First-principles data

We ran PBEsol on K4HgCS (R3m) (-2% biaxial strain in the (0001) plane) and found that its strain along the (0001) plane normal is 0.931 %.